Computed values

When FeGe2O8Sb (space group Pm) is calculated with HSE06, the HSE06 band gap reduction on ferromagnetic spin alignment is 0.72 eV and the HSE06 band gap in the ferromagnetic state is 2.16 eV.